{"formula": "SnSb2Br2", "sg": "No. 166", "case": "start: r²SCAN", "xc": "derived from G₀W₀@r²SCAN", "calculated absolute deviation of the G₀W₀ quasiparticle gap from 0.95 eV [eV]": 0.09}
{"formula": "La2SnBr2", "sg": "No. 166", "xc": "derived from G₀W₀@r²SCAN", "calculated absolute deviation of the G₀W₀ quasiparticle gap from 0.95 eV [eV]": 0.54}